DFT results

| formula | symmetry | system | method | mean density of states in a window of roughly ±0.2 eV centred on EF [states/eV per atom] | spin polarisation near the Fermi level [%] | max. atomic spin moment ms [μB] |
|---|---|---|---|---|---|---|
| AlFe | Pm-3m | (110) surface, 10.1 Å film | PBEsol | 1.001 | -55.04 | 1.857 |